Simulation summary

Q: What does r²SCAN give for rhombohedral In2Ti5N3 (space group R-3m)?
A: The formation energy is -1.4 eV/atom.